Relaxed structures from a DFT study of interstitial O near the interface of amorphous HfO2 on amorphous Al2O3

They can include metastable forms and reference structures, such as a clean host or a free molecule. Learned potentials proposed many of the starting structures, and made any amorphous part.

A periodic cell (Al52Hf40O159, charge +2), relaxed in r2SCAN:
251
Lattice="11 0 0 0 11 0 0 0 23.3476" pbc="T T T"
Hf 0.103 6.713 0.044
O 6.448 2.529 0.073
O 0.696 4.557 0.131
O 7.26 7.72 0.109
Hf 5.237 9.275 0.441
O 9.465 3.355 0.516
O 3.656 5.279 0.519
Hf 4.512 1.96 0.632
Hf 1.702 9.643 0.575
Hf 8.183 1.924 0.803
O 2.413 0.543 0.996
O 1.945 7.545 1.107
O 10.459 8.512 1.114
Hf 8.46 9.106 1.083
O 4.647 7.424 1.151
O 8.725 0.081 1.492
O 7.417 5.377 1.529
O 0.41 2.038 1.598
O 3.682 9.635 1.722
O 6.57 9.79 1.76
Hf 5.264 5.544 1.868
O 4.973 3.554 2.008
Hf 10.971 4.114 2.125
O 10.345 6.056 2.05
O 4.71 1.023 2.409
O 0.088 0.939 2.46
O 1.402 9.542 2.615
O 7.277 1.877 2.751
Hf 3.086 7.988 2.859
Hf 2.947 0.147 3.098
O 1.588 4.381 3.08
Hf 10.867 8.073 3.128
O 8.592 9.019 3.155
Hf 7.473 10.944 3.316
Hf 8.284 5.398 3.401
O 3.964 6.253 3.361
O 9.497 3.709 3.503
O 6.522 6.556 3.512
O 0.958 0.969 3.64
Hf 5.259 2.587 3.816
O 1.516 7.107 3.786
O 9.474 6.953 4.238
O 7.009 4.048 4.304
O 3.516 9.478 4.307
O 3.386 1.688 4.372
O 8.982 0.583 4.517
Hf 2.534 5.244 4.61
O 4.44 4.219 4.654
Hf 7.463 8.028 4.702
O 6.46 9.869 4.718
O 10.863 9.134 4.878
Hf 8.428 2.575 4.983
O 6.506 1.654 5.242
Hf 10.816 0.11 5.367
Hf 5.643 5.656 5.58
O 1.967 3.573 5.681
O 7.694 6.111 5.696
O 5.697 7.718 5.775
Hf 4.707 9.468 6
O 10.303 2.14 6.089
O 1.24 6.085 6.087
Hf 10.451 7.248 6.14
O 4.346 0.416 6.217
O 9.987 5.144 6.152
O 8.618 8.637 6.186
O 3.734 6.117 6.326
Hf 2.837 1.835 6.441
O 1.491 0.153 6.525
O 8.069 3.21 6.858
Hf 0.592 4.214 7.012
O 4.463 2.952 7.104
Hf 5.842 1.357 7.258
O 0.93 8.281 7.279
O 10.009 10.636 7.268
O 6.211 5.124 7.478
Hf 8.359 5.14 7.475
O 7.851 0.853 7.607
Hf 8.002 9.871 7.577
O 5.971 10.172 7.632
Hf 2.519 7.008 7.692
O 3.636 8.844 7.715
O 1.485 2.482 7.924
O 9.518 6.988 7.88
Hf 9.554 1.845 8.057
Hf 0.711 10.007 8.321
O 10.036 3.869 8.406
O 1.47 5.392 8.426
O 3.759 0.916 8.626
Hf 4.97 4.133 8.761
O 6.074 2.414 9.022
O 10.965 0.799 9.35
O 4.112 5.993 9.282
O 8.393 9.301 9.38
Hf 4.228 10.014 9.395
O 8.336 5.512 9.532
Hf 2.157 1.783 9.72
O 3.195 3.606 9.661
O 2.12 10.419 9.732
O 0 8.761 9.816
O 2.231 7.379 9.927
Hf 9.426 7.373 9.877
O 8.901 2.206 9.956
O 5.734 8.521 9.965
Hf 2.152 5.273 10.316
O 5.781 10.996 10.391
O 0.821 3.742 10.545
Hf 9.543 4.074 10.517
O 5.568 4.032 10.837
Hf 5.576 1.922 10.948
Hf 4.492 7.221 10.876
O 10.547 6.065 10.975
Hf 7.192 9.637 11.05
O 3.608 9.05 11.22
Hf 10.119 0.868 11.295
O 3.668 1.574 11.276
Hf 1.486 8.941 11.359
O 8.353 7.91 11.481
O 1.224 1.437 11.622
O 8.16 0.327 11.743
O 8.2 4.441 12.021
O 3.199 5.979 12.001
O 6.112 6.558 12.008
O 10.121 2.734 12.101
Al 6.48 4.821 12.073
O 10.914 10.114 12.072
Al 0.826 3.183 12.246
Al 2.695 1.208 12.759
O 6.409 2.085 12.753
Al 10.729 6.288 12.761
O 1.095 7.473 12.802
Al 7.47 7.36 12.975
O 6.806 9.122 12.985
O 0.626 4.79 13.076
O 2.071 10.443 13.196
Al 8.058 1.33 13.349
O 2.189 2.896 13.384
O 9.045 6.332 13.526
O 9.778 0.738 13.645
Al 2.732 6.602 13.64
O 4.2 0.623 13.655
O 6.551 4.629 13.845
Al 0.279 10.658 13.859
Al 8.338 4.538 13.961
O 3.521 8.195 13.993
Al 5.567 1.52 14.248
O 8.579 2.802 14.294
Al 3.519 10.004 14.267
O 6.982 0.46 14.547
O 4.338 5.885 14.503
Al 1.48 4.062 14.687
O 6.733 7.319 14.731
Al 6.801 9.695 14.676
O 0.802 1.166 14.913
Al 10.158 2.087 14.93
Al 4.875 7.544 15.046
Al 5.356 4.621 15.122
O 1.912 5.809 15.06
O 10.768 9.596 15.166
O 10.777 3.783 15.304
O 5.151 9.491 15.318
O 5.158 2.832 15.366
O 8.185 9.16 15.634
O 8.368 5.185 15.78
O 3.005 10.757 15.785
Al 8.175 7.28 15.902
O 2.339 3.169 16.011
Al 2.147 1.299 16.057
O 9.955 7.033 16.17
O 9.537 1.168 16.326
Al 10.179 5.135 16.41
Al 0.031 8.412 16.442
Al 9.272 10.373 16.377
O 4.346 7.386 16.725
Al 2.182 6.175 16.809
O 5.825 4.859 16.877
Al 4.37 10.26 16.985
Al 5.438 2.407 17.129
O 1.598 7.859 17.087
O 5.223 0.744 17.189
O 7.186 2.785 17.345
Al 7.619 4.567 17.31
O 0.668 5.395 17.327
O 7.363 7.19 17.516
Al 8.429 1.583 17.613
O 10.348 9.649 17.596
O 8.016 10.882 17.743
O 2.446 1.52 17.765
Al 2.465 3.363 17.801
O 9.504 4.294 17.901
O 3.16 5.169 17.92
Al 5.634 7.639 17.858
O 5.58 9.359 18.136
O 2.984 10.022 18.186
O 4.362 3.148 18.431
Al 4.892 4.962 18.447
Al 2.139 8.593 18.601
Al 6.984 10.102 18.909
O 1.099 3.486 18.992
Al 0.042 4.987 19.003
O 7.538 5.051 19.049
Al 2.697 0.453 19.229
O 9.023 2.049 19.183
O 5.382 6.545 19.203
Al 10.723 10.33 19.187
O 9.728 6.724 19.311
Al 7.989 6.873 19.275
O 0.881 0.568 19.576
Al 8.705 3.796 19.633
O 0.699 8.919 19.58
O 7.686 8.701 19.742
O 3.087 7.824 19.845
O 1.1 6.18 19.865
Al 1.007 2.241 20.236
O 6.746 0.336 20.261
O 2.755 1.902 20.321
O 5.333 4.365 20.317
Al 10.962 7.475 20.259
Al 3.963 3.153 20.376
O 9.524 10.797 20.362
O 3.886 10.552 20.493
Al 8.294 1.258 20.627
O 10.144 4.268 20.555
Al 2.66 6.219 20.675
O 7.76 3.018 20.986
Al 5.727 5.986 20.979
Al 4.018 8.791 21.023
O 2.918 4.443 21.092
O 7.372 6.739 21.101
Al 5.245 0.365 21.283
O 5.005 2.177 21.469
Al 7.416 8.492 21.525
O 4.305 6.837 21.653
O 5.719 9.128 21.697
Al 6.292 3.421 21.799
O 0.416 2.45 21.935
O 10.839 7.971 21.924
Al 9.846 10.697 22.083
Al 10.279 3.957 22.341
O 1.915 6.327 22.327
O 8.783 1.102 22.364
O 8.602 9.5 22.436
O 6.284 5.056 22.544
O 3.205 8.869 22.658
O 9.435 5.673 22.756
Al 2.437 4.466 22.852
O 0.435 10.909 22.873
O 5.06 0.197 23.068
Al 7.713 5.966 23.134
Al 1.276 1.579 23.326
O 2.738 2.741 23.298
Al 3.331 6.978 23.261

A periodic cell (Al52Hf40O159, charge +1, net moment 1 μB), relaxed in r2SCAN:
251
Lattice="11 0 0 0 11 0 0 0 23.3476" pbc="T T T"
Al 1.066 1.59 0.045
Hf 0.083 6.742 0.039
O 6.612 2.392 0.123
O 0.66 4.587 0.054
O 7.146 7.747 0.063
O 9.261 3.633 0.377
Hf 5.186 9.325 0.456
Hf 4.582 2.03 0.619
O 3.626 5.298 0.561
Hf 1.673 9.678 0.607
Hf 8.461 1.853 0.839
O 1.907 7.568 1.111
O 10.398 8.453 1.145
Hf 8.408 9.046 1.096
O 2.139 0.608 1.207
O 10.776 1.951 1.25
O 4.595 7.473 1.192
O 7.378 5.495 1.451
O 8.774 10.968 1.544
O 3.596 9.706 1.702
O 6.539 9.796 1.778
Hf 10.84 3.853 1.885
Hf 5.269 5.617 1.926
O 5.083 3.626 1.952
O 10.233 5.942 2.01
O 4.733 1.071 2.337
O 1.851 3.252 2.473
O 1.317 9.514 2.66
O 7.394 1.854 2.77
O 1.663 4.503 2.907
Hf 3.046 8.037 2.854
Hf 2.907 0.244 3.143
Hf 8.396 5.404 3.225
Hf 10.851 8.028 3.155
O 8.56 8.95 3.174
Hf 7.514 10.914 3.344
O 9.537 3.649 3.427
O 3.977 6.344 3.413
O 6.602 6.492 3.562
Hf 5.388 2.639 3.762
O 1.508 7.004 3.761
O 3.617 1.836 4.3
O 7.144 4.081 4.308
O 9.45 6.901 4.258
O 3.523 9.475 4.281
O 1.395 0.798 4.415
O 9.046 0.543 4.521
O 4.541 4.291 4.605
Hf 7.475 7.997 4.747
Hf 2.65 5.375 4.781
O 6.486 9.858 4.772
O 10.878 9.04 4.927
Hf 8.469 2.555 4.964
O 6.508 1.655 5.24
Hf 10.868 0.044 5.424
O 1.883 3.637 5.5
Hf 5.733 5.635 5.616
O 5.635 7.682 5.713
O 7.694 6.214 5.901
Hf 4.685 9.437 5.99
O 10.335 2.115 6.115
O 1.261 6.132 6.139
O 4.174 0.366 6.199
Hf 2.627 1.728 6.158
O 10.002 5.14 6.175
Hf 10.419 7.238 6.191
O 8.634 8.658 6.216
O 3.752 6.049 6.385
O 1.432 0.056 6.848
O 8.124 3.194 6.844
Hf 0.594 4.181 7.01
O 4.316 2.891 7.056
Hf 5.682 1.332 7.234
O 0.869 8.255 7.381
O 9.919 10.664 7.36
O 6.207 5.02 7.499
Hf 8.365 5.115 7.52
O 7.734 0.86 7.607
Hf 7.947 9.884 7.586
O 5.893 10.15 7.615
O 3.642 8.779 7.713
O 1.578 2.502 7.835
Hf 2.478 7.019 7.771
O 9.51 6.961 7.931
Hf 9.458 1.829 8.036
O 10.049 3.836 8.416
O 1.464 5.343 8.437
Hf 0.622 10.003 8.404
O 3.857 0.852 8.728
Hf 4.867 4.076 8.695
O 6.017 2.41 8.965
O 4.079 5.957 9.277
O 10.989 0.853 9.363
O 8.371 9.288 9.382
Hf 4.232 9.955 9.403
O 8.328 5.474 9.564
Hf 2.174 1.717 9.651
O 3.145 3.567 9.712
O 2.111 10.372 9.762
O 2.191 7.352 9.917
Hf 9.414 7.354 9.914
O 10.961 8.718 9.942
O 8.868 2.182 9.963
O 5.743 8.476 9.966
Hf 2.112 5.247 10.336
O 5.789 10.955 10.416
Hf 9.543 4.044 10.518
O 0.76 3.749 10.553
O 5.553 4.012 10.804
Hf 5.547 1.901 10.897
Hf 4.508 7.164 10.872
O 10.537 6.043 10.997
Hf 7.193 9.62 11.064
O 3.614 8.98 11.231
Hf 10.13 0.857 11.29
O 3.66 1.548 11.276
Hf 1.484 8.925 11.396
O 8.336 7.89 11.507
O 1.232 1.435 11.599
O 8.178 0.294 11.75
O 8.202 4.415 12.031
Al 6.479 4.774 12.046
O 3.183 5.971 12.005
O 6.112 6.519 12.008
O 10.113 2.701 12.118
O 10.92 10.122 12.098
Al 0.821 3.158 12.237
Al 2.69 1.198 12.744
O 6.402 2.072 12.707
Al 10.72 6.264 12.774
O 1.084 7.451 12.828
Al 7.448 7.334 12.986
O 6.78 9.099 12.994
O 0.619 4.765 13.079
O 2.072 10.433 13.193
Al 8.055 1.326 13.329
O 2.182 2.88 13.381
O 9.036 6.314 13.536
Al 2.723 6.596 13.644
O 4.19 0.622 13.657
O 9.76 0.725 13.667
O 6.537 4.616 13.828
Al 0.27 10.659 13.867
Al 8.323 4.527 13.954
O 3.505 8.191 14.006
Al 5.562 1.53 14.214
O 8.561 2.794 14.296
Al 3.517 10 14.263
O 6.97 0.467 14.528
O 4.327 5.886 14.504
Al 1.471 4.044 14.679
O 6.722 7.294 14.737
Al 6.792 9.708 14.666
O 0.792 1.161 14.911
Al 10.142 2.08 14.927
Al 4.868 7.544 15.046
Al 5.353 4.626 15.111
O 1.9 5.791 15.057
O 10.764 9.586 15.165
O 5.162 2.837 15.343
O 10.768 3.772 15.305
O 5.147 9.492 15.307
O 8.176 9.16 15.618
O 8.357 5.18 15.775
O 2.994 10.746 15.779
Al 8.17 7.277 15.894
Al 2.14 1.291 16.049
O 2.334 3.159 16.006
O 9.95 7.03 16.162
O 9.528 1.162 16.325
Al 10.164 5.127 16.401
Al 0.027 8.406 16.442
Al 9.265 10.368 16.368
O 4.355 7.402 16.725
Al 2.158 6.163 16.799
O 5.821 4.87 16.864
Al 4.368 10.259 16.971
Al 5.431 2.409 17.105
O 1.598 7.852 17.076
O 5.217 0.746 17.158
Al 7.604 4.578 17.308
O 0.645 5.402 17.325
O 7.179 2.789 17.357
O 7.373 7.201 17.51
Al 8.418 1.575 17.608
O 10.345 9.652 17.586
O 8.004 10.875 17.738
O 2.419 1.5 17.757
Al 2.483 3.343 17.798
Al 5.647 7.66 17.849
O 9.493 4.287 17.885
O 3.143 5.18 17.908
O 5.582 9.379 18.12
O 2.992 10.014 18.177
O 4.335 3.137 18.364
Al 4.87 4.977 18.429
Al 2.158 8.579 18.589
Al 6.974 10.111 18.918
O 1.114 3.49 18.992
Al 0.054 4.989 18.997
O 7.549 5.062 19.049
Al 2.708 0.448 19.222
O 9.049 2.024 19.167
O 5.394 6.577 19.186
Al 10.748 10.333 19.167
O 9.715 6.792 19.331
Al 7.976 6.885 19.283
O 0.898 0.568 19.592
Al 8.706 3.78 19.589
O 0.719 8.922 19.551
O 7.629 8.699 19.759
O 1.092 6.187 19.877
O 3.089 7.819 19.854
Al 1.043 2.242 20.241
O 5.275 4.397 20.184
O 6.754 0.351 20.274
O 2.798 1.913 20.298
Al 10.971 7.505 20.278
O 9.522 10.742 20.336
Al 3.993 3.174 20.389
O 10.119 4.322 20.494
O 3.882 10.562 20.475
Al 8.347 1.225 20.627
Al 2.657 6.219 20.692
Al 5.705 5.945 20.943
O 7.811 2.985 20.967
Al 3.998 8.804 21.034
O 2.921 4.441 21.118
O 7.333 6.737 21.117
Al 5.238 0.363 21.292
O 5.047 2.226 21.516
Al 7.356 8.497 21.543
O 4.318 6.837 21.669
O 5.686 9.199 21.703
O 0.376 2.492 21.884
Al 6.433 3.314 21.928
O 10.915 8.075 21.937
Al 9.88 10.582 22.049
Al 10.252 4.032 22.249
O 1.913 6.345 22.33
O 8.872 1.049 22.36
O 8.589 9.457 22.445
O 6.293 4.982 22.474
O 9.43 5.833 22.638
O 3.186 8.878 22.665
O 0.467 10.87 22.793
Al 2.434 4.45 22.863
Al 7.683 6 23.031
O 4.944 0.222 23.061
O 2.698 2.713 23.329
Al 3.309 6.994 23.272

A periodic cell (Al52Hf40O159), relaxed in r2SCAN:
251
Lattice="11 0 0 0 11 0 0 0 23.3476" pbc="T T T"
Al 7.718 5.741 0
O 0.748 4.532 0.123
Hf 10.97 6.527 0.215
Hf 1.188 9.53 0.266
Hf 4.743 2.352 0.436
O 2.451 0.178 0.511
O 9.703 3.033 0.543
O 3.82 5.478 0.521
O 6.809 7.188 0.629
Hf 8.181 1.802 0.807
Hf 4.438 10.061 1.012
O 9.6 7.819 1.138
Hf 7.889 8.869 1.08
O 1.262 7.71 1.343
O 4.234 7.917 1.365
O 8.482 10.899 1.403
O 7.531 5.005 1.619
O 1.022 1.927 1.665
Hf 5.374 5.85 1.903
O 6.195 9.819 1.864
O 4.424 1.232 2.011
O 5.131 3.792 1.952
O 10.913 9.916 2.023
O 10.313 5.635 2.113
Hf 0.095 3.745 2.171
O 1.316 9.899 2.487
O 7.096 1.754 2.62
Hf 2.437 0.85 2.805
O 3.516 10.043 2.794
O 1.718 4.311 3.036
Hf 10.651 8.008 2.981
Hf 2.862 8.069 3.142
O 8.327 8.977 3.135
O 3.89 6.345 3.323
Hf 8.427 5.214 3.387
Hf 7.368 10.853 3.37
O 9.564 3.44 3.538
O 6.578 6.434 3.54
Hf 5.346 2.672 3.682
O 1.257 7.034 3.798
O 3.544 1.88 4.196
O 9.39 6.918 4.17
O 1.278 0.901 4.449
O 7.106 3.924 4.353
O 8.977 0.485 4.464
O 4.528 4.287 4.571
Hf 2.583 5.205 4.577
Hf 7.462 7.924 4.747
O 10.815 9.053 4.798
O 6.379 9.753 4.796
Hf 8.432 2.438 5.048
O 3.216 8.514 5.015
O 6.464 1.537 5.151
Hf 10.799 10.987 5.415
O 1.921 3.541 5.583
Hf 5.708 5.559 5.666
O 7.753 6.021 5.743
O 5.772 7.586 5.91
O 4.174 0.264 6.102
Hf 2.62 1.642 6.115
O 10.28 2.004 6.138
O 10.08 5.079 6.087
O 1.348 6.047 6.103
Hf 10.566 7.197 6.055
Hf 4.655 9.293 6.059
O 8.635 8.589 6.196
O 3.823 5.856 6.498
O 1.426 10.989 6.796
O 8.13 3.157 6.888
O 4.357 2.823 6.992
Hf 0.66 4.16 7.021
Hf 5.667 1.243 7.178
O 0.93 8.219 7.297
O 9.928 10.579 7.362
O 7.757 0.807 7.484
O 6.299 4.997 7.533
Hf 8.45 5.092 7.462
Hf 7.937 9.82 7.547
Hf 2.567 6.953 7.677
O 5.892 10.124 7.701
O 1.59 2.421 7.834
O 9.625 6.907 7.836
O 3.705 8.702 7.865
Hf 9.464 1.777 8.046
O 10.086 3.795 8.396
O 1.493 5.35 8.437
Hf 0.663 9.936 8.354
Hf 4.886 4.036 8.616
O 3.865 0.801 8.673
O 6.012 2.355 8.917
O 4.118 5.903 9.3
O 8.395 9.23 9.341
O 10.995 0.798 9.353
Hf 4.282 9.94 9.435
O 8.389 5.468 9.518
Hf 2.213 1.664 9.618
O 3.184 3.516 9.681
Hf 9.443 7.318 9.841
O 2.128 10.345 9.754
O 0 8.673 9.904
O 8.876 2.171 9.968
O 2.242 7.315 9.951
O 5.791 8.453 10.017
Hf 2.184 5.224 10.31
O 5.859 10.945 10.428
Hf 9.576 4.038 10.502
O 0.783 3.773 10.555
O 5.614 3.986 10.778
Hf 5.598 1.895 10.864
Hf 4.528 7.141 10.866
O 10.533 6.038 10.998
Hf 7.257 9.595 11.045
O 3.714 1.502 11.248
O 3.641 8.967 11.248
Hf 10.187 0.837 11.276
Hf 1.523 8.885 11.347
O 8.376 7.852 11.47
O 1.277 1.439 11.587
O 8.249 0.266 11.755
O 8.242 4.428 12.037
Al 6.508 4.745 12.048
O 3.211 5.941 12.016
O 6.133 6.487 12.021
O 10.152 2.687 12.109
O 10.974 10.106 12.093
Al 0.858 3.165 12.226
Al 2.737 1.204 12.725
O 6.473 2.07 12.686
Al 10.735 6.266 12.759
O 1.109 7.44 12.827
Al 7.482 7.32 12.954
O 6.841 9.084 12.982
O 0.627 4.764 13.102
O 2.122 10.451 13.216
Al 8.123 1.319 13.316
O 2.237 2.907 13.357
O 4.248 0.633 13.638
O 9.057 6.33 13.556
Al 2.725 6.603 13.624
O 9.817 0.717 13.681
O 6.567 4.568 13.845
Al 0.33 10.658 13.86
Al 8.359 4.528 13.963
O 3.529 8.186 13.995
Al 5.628 1.534 14.178
O 8.628 2.797 14.292
Al 3.575 10.011 14.255
O 7.019 0.46 14.518
O 4.356 5.843 14.48
Al 1.516 4.086 14.671
O 6.739 7.288 14.723
Al 6.827 9.693 14.651
O 0.864 1.195 14.876
Al 10.218 2.105 14.907
Al 4.884 7.511 15.004
Al 5.371 4.585 15.121
O 1.931 5.838 15.075
O 10.819 9.624 15.203
O 5.17 9.489 15.288
O 5.226 2.768 15.4
O 10.834 3.797 15.355
O 8.219 9.158 15.605
O 8.417 5.185 15.787
O 3.077 10.82 15.775
Al 8.203 7.277 15.859
Al 2.184 1.348 16.03
O 2.406 3.201 15.981
O 9.975 7.062 16.195
O 9.656 1.197 16.318
Al 9.313 10.4 16.339
Al 10.248 5.175 16.435
Al 0.046 8.44 16.493
O 4.282 7.321 16.668
Al 2.282 6.264 16.806
O 5.839 4.878 16.868
Al 4.327 10.302 17.002
O 1.618 7.927 17.147
Al 5.512 2.375 17.174
Al 7.623 4.667 17.326
O 5.327 0.694 17.398
O 7.252 2.845 17.378
O 0.72 5.522 17.37
O 7.351 7.145 17.456
Al 8.524 1.647 17.556
O 10.339 9.682 17.627
O 8.003 10.974 17.587
O 2.471 1.552 17.741
Al 2.532 3.39 17.776
Al 5.606 7.605 17.784
O 9.586 4.377 17.939
O 3.179 5.177 17.908
O 5.485 9.314 18.011
O 2.942 10.084 18.207
O 4.395 3.155 18.394
Al 4.891 4.969 18.439
Al 6.807 10.292 18.648
Al 2.1 8.668 18.678
O 1.165 3.555 18.949
Al 0.15 5.053 19.04
O 9.167 2.024 19.126
O 7.615 5.13 19.072
Al 2.665 0.528 19.249
O 5.324 6.576 19.152
Al 7.996 6.991 19.245
Al 10.676 10.38 19.228
O 0.834 0.644 19.549
O 9.715 6.904 19.497
O 7.601 8.879 19.453
Al 8.818 3.824 19.569
O 0.674 8.998 19.682
O 3.043 7.921 19.937
O 1.075 6.253 20.04
O 6.689 0.436 20.087
Al 0.97 2.319 20.198
O 5.331 4.434 20.241
O 2.73 2.015 20.29
Al 3.951 3.235 20.409
O 9.422 10.73 20.389
Al 8.273 1.252 20.514
O 10.259 4.205 20.547
Al 10.971 7.586 20.466
O 3.761 10.679 20.542
O 7.822 3.01 20.81
Al 2.667 6.334 20.803
Al 5.754 6.083 20.937
O 7.268 7.009 20.984
Al 3.966 8.93 21.104
O 2.969 4.57 21.156
Al 7.222 8.752 21.163
Al 5.279 0.329 21.269
O 5.055 2.266 21.433
O 5.64 9.403 21.518
Al 6.399 3.482 21.615
O 4.369 6.983 21.673
O 0.498 2.424 21.92
Al 9.512 10.586 22.145
O 0.019 8.131 22.186
O 8.498 1.013 22.291
Al 10.36 3.843 22.364
O 6.406 5.083 22.355
O 8.322 9.29 22.441
O 1.991 6.442 22.511
O 9.374 5.471 22.736
O 3.087 8.948 22.746
O 0.099 10.95 22.786
Al 2.514 4.608 22.936
O 5.187 0.425 23.055
Al 1.401 1.587 23.276
O 6.675 2.742 23.282
O 2.856 2.847 23.253
Al 3.484 7.16 23.267
